First-principles data

Bi2InGaC2O2 (space group P3m1) by r²SCAN (remark: without LO-TO splitting) => highest optical phonon frequency at Γ 599 cm^-1
HfFeCd4 (space group F-43m) by GGA-PBEsol (remark: not the ground state; without LO-TO splitting) => highest optical phonon frequency at Γ 280 cm^-1
CrReO6 (space group P4/mmm) by CHGNet 0.3.0 (machine-learned potential) (remark: without LO-TO splitting) => highest optical phonon frequency at Γ 726 cm^-1
UReB3 (space group P63/mmc), +1.2% isotropic strain within the (0001) plane by SevenNet-l3i5 (machine-learned potential) (remark: without LO-TO splitting) => highest optical phonon frequency at Γ 852 cm^-1